First-principles data

crystal & symmetry & functional & magnetic moment [μB per atom] \\
\hline
W$_{3}$VSe$_{4}$Te$_{4}$ & P3m1, #156 & r²SCAN+rVV10 & 0.08 \\